{"formula": "Si7Sb", "sg": "No. 166", "case": "far pair", "xc": "DFT (LDA)", "pair interaction energy (negative = attractive) [eV]": 0.123}
{"formula": "Al13Ge2P12As3", "sg": "No. 1", "case": "far pair", "xc": "rSCAN", "remark": "doubtful: it includes the strain energy of another functional's geometry", "pair interaction energy (negative = attractive) [eV]": -0.037}